DFT results

Ta₄Hf₃NbC₄ [P1, #1] | r²SCAN | cell volume per atom 14.7 A^3/atom
BaCa₂Zn₂ [Cmmm, #65] | r²SCAN+SOC | cell volume per atom 33.5 A^3/atom
Mg₂Y₃Zn [P3̄m1, #164] | optB86b-vdW | cell volume per atom 25.1 A^3/atom
B₂NP [I4̄2d, #122], -1% uniaxial strain along [100] | PBEsol | cell volume per atom 8.5 A^3/atom
TlNaAg₂Se₂ [P3̄m1, #164] | HSE06 | cell volume per atom 25.0 A^3/atom
NbRuAl₂ [P4/mmm, #123] | rev-vdW-DF2 | cell volume per atom 15.2 A^3/atom
HfTeSe [C2/m, #12] | HSE06+D3(BJ) | cell volume per atom 26.2 A^3/atom
Ga5Sc3N8 [P3m1] | r²SCAN+rVV10 | cell volume per atom 12.4 A^3/atom